Calculated properties

Within r²SCAN, AgNa3Cl4 (I4/mmm) is found to have a hole effective mass in the ab plane of 0.53 m_0.
Within HSE06, K3NaAu2As2 (Pm) is found to have a calculated bandgap of 1.31 eV.